Calculated properties

According to r2SCAN, an O atom (bonded to 3 Ga; 3.03 Å from the defect) at an O vacancy with one H 3.2 Å away (charge -1; as H on metal; the missing O was bonded to 3 In and 1 Ga; the metals nearest to the vacant site are Ga at 1.7 Å, In at 1.8 Å, In at 2.5 Å, Ga at 3.6 Å and Ga at 3.7 Å) in amorphous indium gallium oxide with an atomic In:Ga ratio of 1:1 (remark: such values missed their lab check; a learned potential made the glass; metals trap two of the electrons, and in HSE06 such forms are almost never as stable as charge +1) has a ¹⁷O C_Q of 5.60 MHz and a η (EFG) of 0.49.
According to PBEsol + Kubo-Greenwood, Ti45C30N25 in the amorphous state (rapidly cooled from the melt, vibrations excluded) (remark: the same calculation in r2SCAN missed its lab check on glasses; the true value may be far higher, owing to localization; some light atoms bonded to each other; a learned potential made the glass) has a ρ_res of 285 micro-ohm cm.
According to r2SCAN molecular dynamics, a primary Al recoil in Al2 O3 (corundum-type, 6-fold O coordination, 190-atom cell, T = 0 K, single 39.1 eV recoil event along [0.22 -0.47 0.25 1], 41° from the vector to a bonded neighbor, aimed to pass 0.7 Å from the Al atom 2.6 Å ahead) has an instantaneous KE of the primary recoil (t = 3.36 fs) of 35.08 eV, an instantaneous KE of the primary recoil (t = 4.73 fs) of 30.67 eV, an instantaneous KE of the primary recoil (t = 7.62 fs) of 18.08 eV, an instantaneous KE of the primary recoil (t = 11.16 fs) of 6.04 eV, an instantaneous KE of the primary recoil (t = 15.93 fs) of 1.35 eV and an instantaneous KE of the primary recoil (t = 24.04 fs) of 0.94 eV.
According to DD-r2SCAN, Si on Y's site in cubic Y2O3 (space group Ia-3) (on the Y site with 6 O neighbours at a mean 2.28 Å, net spin 1 μB at charge 0 and 0 μB at charge -1, in a metastable form at charge -1) (remark: one charge is never the lowest (negative U); a lower electronic state was found; such values missed their lab check) has a Franck–Condon relaxation energy in charge state 0 after a vertical transition from charge state -1 of 0.97 eV, a S_HR in charge state 0, from the geometry of charge state -1 of 27, an accepting-mode phonon energy ħΩ for charge state 0, along the 0/-1 configuration coordinate of 30 meV, a Franck–Condon relaxation energy in charge state -1 after a vertical transition from charge state 0 of 0.80 eV, a S_HR in charge state -1, from the geometry of charge state 0 of 21 and an accepting-mode phonon energy ħΩ for charge state -1, along the 0/-1 configuration coordinate of 29 meV.
According to binary-encounter-Bethe (BEB) theory on Hartree-Fock orbitals with an ωB97M-V threshold, gaseous SO2I2 (name: diiododioxosulfur) (remark: this method missed its lab check) has a peak electron-impact total ionization cross section (TICS) of 13.9 Å².
According to DD-PBE0 on HSE06 geometries, the As-Ca pair (As_{N}–Ca_{Ga}) in Ga1 N1 (charge 0, spin 1/2, about C3v symmetry, nucleus: Ca with 4 N at 2.19 to 2.50 Å and 1 As at 2.63 Å, part of the defect, 2.63 Å from the atom with the most spin) has a C_Q(⁴³Ca) of -6.83 MHz and an integrated spin magnetization in the atom's Voronoi volume of 0.090 electrons.
According to r2SCAN on r2SCAN+rVV10 geometries, the reaction Si-O + H2S → Si-SH + H-O of one molecule with one Si-O bond in Si30C10O55H30 model of organosilicate glass (SiCOH) with a methyl-to-silicon ratio of 1:3 (one representative site, d(Si–O) = 1.62 Å, ∠Si–O–Si = 136°, attacked Si bound to 4 O, leaving O to 2 Si) (remark: barely checked against measurements; the glass is a bond-switching model; probably about 0.2 eV too low, to judge by coupled cluster on molecules; the highest of 2 saddles) has an energy of the activated complex relative to the free gas and the bare glass of 2.16 eV and an activation energy E_a from the lowest-energy pre-reaction state at the bond of 2.32 eV.
At the r2SCAN+rVV10 level, the etch step (*O)3SiF + CF2(g) → (*O)2SiF-CF2-*O (CF2 inserting into the Si-O back bond) on a-SiO2 (4.1 F/nm²) (reacting Si (initial bonds F 1.56, O 1.61, O 1.62, O 1.64 Å, 1.62 Å bond broken), 1.45 nm² cell area) (remark: one edge is a state of the slab's back; one patch of a glass that a learned potential made; one site of one small amorphous model; the surface is metastable, as it has a lower form) shows a calculated HOMO–LUMO gap of the thin slab before the step, including surface states of 6.49 eV, a calculated energy gap E_g of the thin slab with its surface states at the transition state of 4.86 eV and a calculated electronic gap of the thin slab model with surface-bound products, counting surface states of 6.24 eV.
At the rev-vdW-DF2 level, the SiBrCH3 adsorbate on a Sc/Si-terminated ScSi(010) slab (bulk axes c < a < b) (remark: this method missed its lab check; some starts fell apart, so it may be short-lived) shows a formation energy ΔE_f with respect to gaseous CH4, SiH4, HBr and H2 of -0.11 eV.
At the r2SCAN ΔSCF on r2SCAN+rVV10 geometries level, an N atom (in C9H17HfN2; bonded to 2 C and Hf, and to Mo of the surface) of reacted HfCp(NMe2)3 (split into C9H17HfN2 (on Mo and O) and C2H6N (on Mo)) on Mo(110) surface with a 1/2 ML (2×1) oxygen overlayer in threefold sites (surface concentration Γ = 0.89 nm⁻²) (remark: not checked against measurements; other products may be lower) shows a core-level N 1s binding-energy shift (relative to N bonded to 2 C and Hf in gaseous HfCp(NMe2)3, a mean over 3 such atoms, after adding the adsorbate-free surface's work function) of 0.38 eV, an initial-state part of the N 1s shift (relative to N bonded to 2 C and Hf in gaseous HfCp(NMe2)3, a mean over 3 such atoms, after adding the adsorbate-free surface's work function) of 2.51 eV and a final-state (screening) part of the N 1s shift (relative to N bonded to 2 C and Hf in gaseous HfCp(NMe2)3, a mean over 3 such atoms, after adding the adsorbate-free surface's work function) of -2.13 eV.
According to HSE06 on r2SCAN geometries, a Ga atom (bonded to 4 O at 1.79 to 1.89 Å) in amorphous In-Ga-Zn oxide (In:Ga:Zn = 2:1:3) (defect-free, quenched sample 7) (remark: such values missed their lab check; a learned potential made the glass) has a C_Q(⁷¹Ga) of 18.1 MHz.
At the r2SCAN level, a Ru-for-Zr substitution in antiferroelectric PbZrO3 (remark: this charge state isn't settled) shows a Bader charge on Ru for defect charge state q = -4 of 0.62 e.
At the r2SCAN+rVV10//rev-vdW-DF2 level, H2* → 2 H* on the (112) facet of tetragonal WSi2, Si-terminated and precovered with 9.6 N per nm² (1.24 nm² of surface per periodic cell) (remark: the same calculation in rev-vdW-DF2 missed its lab check on clean surfaces' barriers; the surface itself rearranges; the layer rearranges into a lower form than its reference; the layer has a lower arrangement that the search missed; counts from the reactant's rearranged layer; the top may be too high, as its layer is in a higher form than the reactant's; may include a further rebuilding of the surface) shows a transition-state energy relative to the adsorbed reactant of 1.19 eV.
At the r2SCAN level, an O atom (bonded to 2 Ga and 1 Zn at 1.82 to 1.88 Å) in amorphous gallium zinc oxide with an atomic Ga:Zn ratio of 2:1 (quenched sample no. 7, free of defects) (remark: such values missed their lab check; a learned potential made the glass) shows a ¹⁷O C_Q of 4.59 MHz and a η (EFG) of 0.45.
According to DD-r2SCAN, Bi on Si's site next to Te on Si's site in diamond cubic Si (space group Fd-3m) (net spin 1 μB at charge +2 and 0 μB at charge +1) (remark: one charge is never the lowest (negative U); it has rearranged away from the named sites; the pair isn't bound at some charges; such values missed their lab check) has a Franck–Condon relaxation energy in charge state +2 after a vertical transition from charge state +1 of 0.39 eV, a S_HR in charge state +2, from the geometry of charge state +1 of 59, an accepting-mode phonon energy ħΩ for charge state +2, along the +2/+1 configuration coordinate of 7 meV, a Franck–Condon relaxation energy in charge state +1 after a vertical transition from charge state +2 of 0.44 eV, a S_HR in charge state +1, from the geometry of charge state +2 of 48 and an accepting-mode phonon energy ħΩ for charge state +1, along the +2/+1 configuration coordinate of 9 meV.
At the LDA level, Zn-Sn co-doped wurtzite AlN with 4.17% Zn and 4.17% Sn on the cation sites (unstressed, one Al44Zn2Sn2N48 SQS, +P to −P along the lowest unconstrained path located, 48 f.u. switched) (remark: not checked against measurements) shows a polarization reversal barrier of 92.7 meV per formula unit.